Crystal & Theory & Remark & Result \\
\hline
RhO(CH2CHCH2)(a) → RhO(a) + CH2CHCH2(a) on the rhodium (111) surface & rev-vdW-DF2 & this method missed its lab check & forward activation barrier from the adsorbed reactant 0.66 eV \\
SiH3Cl* → SiH2Cl* + H* step on ruthenium/silicon-terminated CsCl-type RuSi(110) & r2SCAN+rVV10//rev-vdW-DF2 & the same calculation in rev-vdW-DF2 missed its lab check; it probably has a faster way to split & forward activation barrier from the adsorbed reactant 0.42 eV; apparent activation energy relative to the gas-phase reactant -1.47 eV \\